DFT results

formula	system	method	remark	result
an isolated pair of neutral N and P atoms	lowest electronic state found, head-on collision, by centre-of-mass energy	scalar-relativistic LDA	not checked against measurements	r_min(E = 1000 eV) 0.3108 Å; r_min(E = 3000 eV) 0.181 Å
isolated system of one neutral copper atom and one neutral tungsten atom	lowest state found, head-on (180° c.m. scattering), c.m. energies	scalar-relativistic CCSD(T)	not checked against measurements	r_min(E = 300 eV) 0.859 Å
an isolated pair of neutral He and N atoms	lowest electronic state found, head-on collision, by centre-of-mass energy	scalar-relativistic LDA	not checked against measurements	r_min(E = 1 eV) 1.564 Å; r_min(E = 3 eV) 1.093 Å; r_min(E = 10 eV) 0.720 Å; r_min(E = 30 eV) 0.543 Å; r_min(E = 100 eV) 0.3735 Å; r_min(E = 300 eV) 0.2343 Å
isolated system of one neutral silicon atom and one neutral lanthanum atom	lowest state found, head-on (180° c.m. scattering), c.m. energies	scalar-relativistic LDA	not checked against measurements	r_min(E = 1 eV) 1.829 Å; r_min(E = 3 eV) 1.755 Å; r_min(E = 10 eV) 1.597 Å; r_min(E = 30 eV) 1.385 Å; r_min(E = 100 eV) 1.097 Å; r_min(E = 300 eV) 0.805 Å
isolated system of one neutral neon atom and one neutral krypton atom	lowest state found, head-on (180° c.m. scattering), c.m. energies	scalar-relativistic MP2	the same calculation in r2SCAN missed its lab check on noble gases' repulsion below 80 eV	r_min(E = 1000 eV) 0.4517 Å; r_min(E = 3000 eV) 0.2956 Å
isolated system of one neutral oxygen atom and one neutral vanadium atom	lowest state found, head-on (180° c.m. scattering), c.m. energies	scalar-relativistic ωB97M-V	not checked against measurements	r_min(E = 1000 eV) 0.3654 Å; r_min(E = 3000 eV) 0.2258 Å
isolated system of one neutral copper atom and one neutral lead atom	lowest state found, head-on (180° c.m. scattering), c.m. energies	scalar-relativistic ωB97M-V	not checked against measurements	r_min(E = 1000 eV) 0.672 Å; r_min(E = 3000 eV) 0.4952 Å
isolated system of one neutral bromine atom and one neutral thallium atom	lowest state found, head-on (180° c.m. scattering), c.m. energies	scalar-relativistic r²SCAN	not checked against measurements; lacks spin-orbit coupling, which matters here	r_min(E = 1 eV) 1.940 Å; r_min(E = 3 eV) 1.867 Å; r_min(E = 10 eV) 1.703 Å; r_min(E = 30 eV) 1.481 Å; r_min(E = 100 eV) 1.201 Å